First-principles data

| crystal | space group | system | method | result |
|---|---|---|---|---|
| trigonal ordered CdSe$_{0.5}$S$_{0.5}$ | P3m1, No. 156 | temperature: 300 | HSE | c-axis lattice thermal conductivity at 300 K from the Boltzmann transport equation with HSE06 10.53 W/(m K) |
| trigonal CuSiSe | P$\bar{3}$m1, No. 164 | - | r²SCAN+rVV10 | net magnetic moment μ 0.00 μB/atom |